DFT results

Task: estimate the ωB97M-V/SMD//B3LYP-D4 with no outer waters result for [Ga(C3H2O4)3]³⁻(aq) (octahedral, singlet, ligand bound by 6 carboxyl O; ligand, in any protonation state: malonate).
Answer: q_IAO(Ga) 1.22 e and mean intrinsic atomic orbital charge per malonate ligand -1.41 e